Computed values

r²SCAN run on PbLu5Y6O18 in P1 finished: E_f = -3.56 eV per atom
r²SCAN run on NaCu4Cd2ZnGa4 in P4/mbm finished: mass density = 7.42 g/cm3, cohesive energy (E_coh) = 2.70 eV per atom, total density of states (TDOS) at EF = 0.268 per eV per atom
r²SCAN+U run on MgNbWO6 in P2_12_12 finished: mass density = 6.49 g/cm3, energy relative to competing phases = 20 meV atom⁻¹
r²SCAN run on Ni3SnAs in Pnma finished: E_f = -0.22 eV per atom
r²SCAN+rVV10 run on Cs2CaHgF6 in Fm-3m, (100) slab finished: surface energy = 0.49 J/m²
HSE run on Cu2CdSiTe2S2 in C2 finished: net magnetic moment μ = 0.00 μB/atom
r²SCAN run on HfTaC2 in R-3m finished: minimum over directions of the r2SCAN phonon-limited resistivity ρ at room temperature = 15.27 μΩ cm, maximum-to-minimum directional resistivity ratio from the r²SCAN functional = 1.11, r2SCAN electron-phonon resistivity at 77 K in the Ziman approximation = 2.03 μΩ cm, temperature coefficient of resistivity (TCR) due to electron-phonon scattering at room temperature, calculated with r2SCAN = 0.440 % per K, electron transport lifetime τtr at room temperature (Drude model, r2SCAN) = 7.2 fs, r2SCAN plasma frequency = 6.45 eV
GGA-PBEsol run on Ba2YBiO6 in R-3 finished: calculated bandgap = 2.22 eV
r²SCAN run on La3Rh3Si2 in Pnma finished: E_f = -0.99 eV per atom
HSE run on CaBeSi2P4 in Pc finished: net magnetic moment μ = 0.00 μB/atom
r²SCAN run on BaW32Al4Ge4B32 in Cmmm finished: net magnetic moment μ = 0.00 μB/atom
r²SCAN+rVV10 run on NaBiTiO4 in P2/c, (100) slab finished: semi-local DFT electron affinity (EA) = 2.44 eV, semilocal ionization energy = 5.30 eV
r²SCAN run on Ag4Au4In in C2/m finished: net magnetic moment μ = 0.00 μB/atom
PET-MAD, on structures that it relaxed and DFT didn't run on Ba2MnO3 in C2/c, (10-1) slab (remark: on (10−1), next to Mn) finished: H2 dissociation barrier from the adsorbed state, with energies and relaxed structures from a machine-learned interatomic potential = 0.12 eV, transition-state energy for H2 dissociation (MLIP energies and geometries) = -0.52 eV
r²SCAN run on Hf5ZrN4 in Pmmm, (011) surface finished: surface energy = 2.16 J/m²
r²SCAN run on LaNiInH2 in Amm2, (120) surface, no spin finished: surface energy = 0.95 J/m²